wurtzite GaN, Li-on-Ga substitution next to a Ge-on-Ga substitution, charge +1, spin 1, about C1 symmetry, nucleus: Ga with 4 N at 1.93 to 1.95 Å, 1.95 Å from the atom with the most spin
functional: PBEsol on HSE06 geometries
⁶⁹Ga quadrupolar coupling constant C_Q: 11.0 MHz
spin-up minus spin-down electron count in the atom's Voronoi cell: -0.001 electrons

beta-Ga2O3, Li-on-Ga substitution next to a F-on-O substitution, charge 0, spin 1/2, on the Ga site with 4 O at a mean 1.84 Å and the O site with 3 Ga at a mean 1.91 Å, about C1 symmetry, nucleus: Ga with 4 O at 1.83 to 1.86 Å, 3.33 Å from the atom with the most spin
functional: DD-PBE0 on HSE06 geometries
⁶⁹Ga quadrupolar coupling constant C_Q: 16.0 MHz
spin-up minus spin-down electron count in the atom's Voronoi cell: -0.002 electrons